Si(100)-(2×1) slab fully F-capped at the dimers, one F per dimer atom, etch step (*Si)2(*SiF)Si• + PF5(g) → (*Si)2(*SiF)SiF + PF4(g) (the dangling bond taking F from PF5), surface unit cell of 1.18 nm² by RPBE//r²SCAN+rVV10 (remark: not checked against measurements; the path was followed in a higher electronic state) -> ΔE_ads before reaction (negative if bound) 0.25 eV
gaseous Ir(CH2CHCH2)(CO)3, 10 Pa in 100 Pa N2 by unimolecular rate theory on PBE0-D3(BJ) (remark: the same calculation in ωB97M-V missed its lab check on main-group rates) -> lg(k_upper / s⁻¹) at 100 °C, one-step unimolecular decomposition, sum over channels 4.1, lg(k_upper / s⁻¹) at 200 °C, one-step unimolecular decomposition, sum over channels 5.6, lg(k_upper / s⁻¹) at 300 °C, one-step unimolecular decomposition, sum over channels 6.3, lg(k_upper / s⁻¹) at 400 °C, one-step unimolecular decomposition, sum over channels 6.6
amorphous In-Zn mixed oxide with a molar In-to-Zn ratio of 1:2, O atom (bonded to 2 In and 2 Zn; 3.07 Å from the defect) (the higher in coupling of 2 such) at interstitial H (charge -1; as a hydroxyl; nearest metals Zn at 2.4 Å, In at 2.4 Å, In at 2.8 Å, Zn at 3.0 Å and In at 3.0 Å) by r2SCAN (remark: such values missed their lab check; a learned potential made the glass; it may ionize in a larger cell; metals trap two of the electrons, and in HSE06 such forms are almost never as stable as charge +1) -> nuclear quadrupole coupling constant C_Q of ¹⁷O 2.55 MHz, EFG tensor asymmetry 0.43
the reaction AlF2I* → AlF2* + I* on Al/Ni-terminated NiAl(110) by rev-vdW-DF2 (remark: this method missed its lab check; a bond is so stretched that an adsorbate may be little more than its pieces) -> forward activation barrier from the adsorbed reactant 0.15 eV
amorphous InGaZnO_x (In/Ga/Zn molar ratio 2/1/2), In atom (with a share of the trapped electrons; neighbours O at 2.13, 2.17, 2.24 and 2.41 Å; nearest metal Zn at 2.53 Å; 2.88 Å from the defect) at interstitial H (charge -1; as a hydroxyl; nearest metals Zn at 2.6 Å, In at 2.7 Å, In at 2.7 Å, Zn at 2.9 Å and In at 2.9 Å) by LAK ΔSCF on r²SCAN geometries (remark: not checked against measurements; a learned potential made the glass; it may ionize in a larger cell; metals trap two of the electrons, and in HSE06 such forms are almost never as stable as charge +1; without the cell's charged background, about 0.2 eV higher per unit of positive charge) -> ΔBE(In 3d) relative to the In mean in the defect-free film -0.78 eV
amorphous Ga-Zn mixed oxide with a molar Ga-to-Zn ratio of 1:1, Zn atom (bonded to 3 O; 3.97 Å from the defect) at an O vacancy (charge 0; the missing O was bonded to 1 Ga and 3 Zn; nearest metals Ga at 1.6 Å, Zn at 1.8 Å, Zn at 2.5 Å, Zn at 2.7 Å and Ga at 3.6 Å) by HSE06 on r²SCAN geometries (remark: such values missed their lab check; a learned potential made the glass) -> C_Q (e²qQ/h) of ⁶⁷Zn 56.1 MHz
the gas-phase dissociation AlH(OtBu) → AlH + OtBu by ωB97M-V//ωB97X-D3(BJ) (remark: not checked against measurements) -> ΔE_diss(0 K) 3.33 eV
alpha-Al2O3 (R-3c), In on Al's site, neutral, 1e20 defects/cm³, averaged over directions by r²SCAN + T-matrix and Boltzmann transport (remark: this method missed its lab check) -> phonon thermal conductivity at 200 K 47.1 W m-1 K-1, phonon thermal conductivity at 400 K 21.7 W m-1 K-1, phonon thermal conductivity at 600 K 14.8 W m-1 K-1
gaseous (hexafluoroacetylacetonato)(vinyltrimethylsilane)copper (Cu(hfac)(vtms)), C atom (bonded to 3 F and C; one of 2 alike), isolated-molecule calculation by HSE06 ΔSCF on r²SCAN+rVV10 geometries (remark: its lab check passed, but lacked some of these elements) -> C 1s ionization potential (IP, relative to vacuum, aligned to one experimental line) 298.40 eV, XPS chemical shift of C 1s vs. C bonded to 4 H in CH4(g) 7.56 eV
aluminum and phosphorus co-doped tetragonal-phase Hf0.5Zr0.5O2 (P42/nmc), at 9.38% and 9.38% of cation sites, respectively, cell and ions relaxed to zero stress, single Hf13Zr13Al3P3O64 SQS cell by LDA (remark: not checked against measurements; the tetragonal cell is distorted, and is tetragonal only on average) -> computed E_gap (counting any defect levels) 3.77 eV
amorphous HfO2 with 6.7×10¹⁴ OH/cm², reaction O-H* + Ru(tmm)(CO)3 → O-Ru(CO)3(tmm·H)* (Ru(tmm)(CO)3 = tricarbonyl(trimethylenemethane)ruthenium) at a full inhibitor layer of ethanol (bound by EtOH + OH* → C2H5O* + H2O; 5.9 per nm²), less one molecule per cell,, 1.19 nm² surface unit cell by ωB97M-V//r²SCAN+rVV10 (remark: not checked against measurements; one patch of a glass that a learned potential made) -> energy change of reaction from isolated reactants to adsorbed products 1.16 eV
gas-phase dissociative ionization e⁻ + RuMe(CO)2 → RuMe(CO) + CO⁺ + 2 e⁻ by B2GP-PLYP-D3(BJ)//ωB97X-D3(BJ) (remark: not checked against measurements) -> thermochemical onset at 0 K 15.76 eV
amorphous InGaZnO_x (In/Ga/Zn molar ratio 3/1/1), O atom (bonded to 4 In; 3.57 Å from the defect) at an O vacancy holding one H (charge -1; as H on metal; the missing O was bonded to 3 In and 1 Ga; nearest metals Ga at 1.4 Å, In at 2.0 Å, In at 2.5 Å, In at 3.6 Å and Ga at 3.9 Å) by HSE06 on r²SCAN geometries (remark: such values missed their lab check; a learned potential made the glass; metals trap two of the electrons, and in HSE06 such forms are almost never as stable as charge +1) -> nuclear quadrupole coupling constant C_Q of ¹⁷O -2.16 MHz
vanadium aluminum carbide (V2AlC) (P63/mmc, no. 194), Co atom occupying a vanadium lattice site (Co_V) by PBEsol on r²SCAN geometries -> Co magnetic moment 0.0 μ_B
amorphous InGaZnO_x (In/Ga/Zn molar ratio 4/1/1), O atom (bonded to 2 In and 1 Ga; 2.62 Å from the defect) at interstitial H (charge -1; as H on metal; nearest metals In at 1.8 Å, In at 2.0 Å, In at 2.4 Å, In at 3.2 Å and In at 3.6 Å) by HSE06 on r²SCAN geometries (remark: such values missed their lab check; a learned potential made the glass; the structure isn't a minimum in HSE06; usually not the lowest form at this charge; includes a lasting rearrangement of the glass) -> nuclear quadrupole coupling constant C_Q of ¹⁷O 5.24 MHz
amorphous In-Zn mixed oxide with a molar In-to-Zn ratio of 5:1, O atom (bonded to 4 In; 2.73 Å from the defect) at interstitial H (charge -1; as a hydroxyl; nearest metals In at 2.4 Å, In at 2.6 Å, In at 2.6 Å, In at 2.9 Å and In at 3.0 Å) by r2SCAN (remark: not checked against measurements; a learned potential made the glass; it may ionize in a larger cell; metals trap two of the electrons, and in HSE06 such forms are almost never as stable as charge +1; includes a lasting rearrangement of the glass; without the cell's charged background, about 0.2 eV higher per unit of positive charge; with the core hole its sign may differ) -> initial-state O 1s core-level binding energy shift relative to the O average in the defect-free film -0.16 eV, initial-state O 1s core-level shift (CLS) from the same atom's binding energy in the pristine structure -0.21 eV
bare Ir(111) surface, O atom (bonded to H and C) of intact adsorbed EtCOOH, adsorbed at an areal density of 0.98/nm² by RPBE ΔSCF on r²SCAN+rVV10 geometries (remark: its lab check passed, but had no case like this) -> Fermi-referenced O 1s XPS binding energy calibrated to a single measured peak 533.03 eV
an O vacancy with added NH near the interface of amorphous HfO2 on amorphous In2O3, 0.0 Å into the amorphous HfO2 from interface 1 by HSE06 (remark: one site in one model; one charge is only metastable; the glass itself may hold the carrier; the passivant doesn't stay bonded at the defect; includes a wider rearrangement of the stack; its depth differs with its charge; this method missed its lab check) -> +3/+2 trap level above the valence band edge of amorphous In2O3 2.17 eV
gaseous Ni(NMe2), name: (dimethylamido)nickel by CCSD(T)//ωB97X-D3(BJ) (remark: not checked against measurements; a ground state's spin is unsure; spin-contaminated) -> anion vertical detachment energy 1.05 eV
an isolated pair of neutral Pt atoms, lowest electronic state found, head-on collision, by centre-of-mass energy by scalar-relativistic r²SCAN (remark: not checked against measurements; lacks spin-orbit coupling, which matters here) -> distance of closest approach at 1 eV 1.857 Å, distance of closest approach at 3 eV 1.800 Å, distance of closest approach at 10 eV 1.671 Å, distance of closest approach at 30 eV 1.492 Å, distance of closest approach at 100 eV 1.251 Å
F-covered amorphous SiO2 (4.1 F atoms/nm²), ligand transfer F* + SiHCl(CH3)2 → Cl* + SiHF(CH3)2, which hands Cl to a top Si atom (originally bonded to 3 O and 1 F), surface unit cell of 1.45 nm² by transition-state theory on HSE06-D3(BJ)//r²SCAN+rVV10 (remark: r2SCAN+rVV10 missed its lab check on barriers; one patch of a glass that a learned potential made) -> lg(r/s⁻¹) per free surface site at 150 °C, starting from the gas at a pressure of 1 Torr -16.4, lg(r/s⁻¹) per free surface site at 250 °C, starting from the gas at a pressure of 1 Torr -13.2, lg(r/s⁻¹) per free surface site at 350 °C, starting from the gas at a pressure of 1 Torr -11.0, common logarithm of the elementary-step rate constant in s⁻¹ at 150 °C, referenced to the adsorbed state -10.3, common logarithm of the elementary-step rate constant in s⁻¹ at 250 °C, referenced to the adsorbed state -6.1, common logarithm of the elementary-step rate constant in s⁻¹ at 350 °C, referenced to the adsorbed state -3.2
Co at the Ir/TiN coincidence phase boundary with (111) planes facing each other and Ti-terminated TiN, solute coverage 1 atom per 1.02 nm², 16:13 coincidence cell, 13.9° rotation, TiN strained 0.8% and 0.8% by r2SCAN (remark: this method missed its lab check; an idealized interface, with no sites tried inside the TiN; the conductor would break within itself first) -> change in ideal work of separation per segregant atom, Rice-Wang thermodynamic model, segregant on the Ir fracture surface (negative if embrittling) -0.20 eV, Δ(2γ_int), solute on the Ir fracture surface -0.03 J/m2
polar orthorhombic (Pca21) ZrO2 with Ce on 6.25% of the cation sites, (001) film at 0% biaxial strain, one quasi-random Zr30Ce2O64 cell, lowest unconstrained path found for polarization reversal in 32 formula units by LDA (remark: not checked against measurements) -> ferroelectric switching barrier 27.6 meV per formula unit
bare Ta(110), Cl atom (bonded to 3 Ta of the surface; Cl-surface Ta 2.52 to 2.63 Å; one of 2 alike) of reacted AlCl3 (split into Al (on Ta) and 3 × Cl (on Ta)), coverage 0.81 per nm² by PBEsol ΔSCF on r²SCAN+rVV10 geometries (remark: its lab check passed, but had no case like this; other products may be lower) -> Fermi-referenced Cl 2p3/2 XPS binding energy calibrated to a single measured peak 199.58 eV
Hf(NEtMe)4 adsorbed on bare TiN(100), molecular adsorption, coverage 0.56 nm⁻² by rev-vdW-DF2 -> shortest adsorbate–surface Hf–N distance 2.31 Å
conversion of adsorbed CH2CCCHCHC and adsorbed oxygen into adsorbed CHCCCHCHC and adsorbed OH on Rh(211) by RPBE//rev-vdW-DF2 -> barrier height from the separately adsorbed reactants 1.38 eV
gaseous Mo(NMe2)3, name: tris(dimethylamido)molybdenum by binary-encounter-Bethe (BEB) theory on Hartree-Fock orbitals with an ωB97M-V threshold (remark: not checked against measurements; Hartree-Fock's electronic state may differ from DFT's) -> peak value of the total electron ionisation cross-section Q_ion 28.3 Å², E(σ_max) for electron-impact ionization 76 eV
OH-terminated a-WO3 (4.1 OH/nm²) as a model for tungsten native oxide, reaction MoOF4 → MoOF3* + F*, 1.46 nm² surface unit cell by optB88-vdW//r²SCAN+rVV10 (remark: r2SCAN+rVV10 missed its lab check on barriers; one patch of a glass that a learned potential made; other bonds change too) -> transition-state energy relative to the adsorbed state 0.43 eV, transition-state energy relative to the separated reactants -0.56 eV
Cu2O (Pn-3m), Sn migration by the interstitial mechanism, path: the lowest for long-range travel, charge +2 by r2SCAN (remark: a rival form or path lies close; not checked against measurements) -> lowest principal component of the activation elastic dipole tensor, transition state minus the orientation average of the ground state (positive if the crystal expands) -10.6 eV, middle principal value of the elastic dipole difference between the transition state and the orientational average of the ground state, positive for expansion -9.6 eV, maximum eigenvalue of the elastic dipole difference P_saddle − ⟨Pgs⟩, with ⟨ ⟩ the average over orientations (positive = expansive) -2.9 eV
gas-phase reaction Rh2Cl2(PF3)4 → 2 RhCl(PF3)2 by r²SCAN+rVV10//PBE0-D3(BJ) (remark: not checked against measurements) -> ΔH_diss(298 K) 223.8 kJ/mol
Na3AgIn2 (Fd-3m, no. 227), r2SCAN lattice parameters and atomic positions by LAK -> ⟨vF⟩ 4.20 ×10⁵ m/s
gallium nitride (GaN) (P63mc, no. 186), WZ, isotropic in-plane tensile strain in (10-10), out-of-plane σzz = 0 by r2SCAN -> bond distance r_Ga–N (bond with the largest elongation, ε_biaxial = 0%) 1.955 Å, bond distance r_Ga–N (bond with the largest elongation, ε_biaxial = 0.8%) 1.966 Å, bond distance r_Ga–N (bond with the largest elongation, ε_biaxial = 2%) 1.983 Å, bond distance r_Ga–N (bond with the largest elongation, ε_biaxial = 4%) 2.016 Å, bond distance r_Ga–N (bond with the largest elongation, ε_biaxial = 6%) 2.051 Å, bond distance r_Ga–N (bond with the largest elongation, ε_biaxial = 8%) 2.091 Å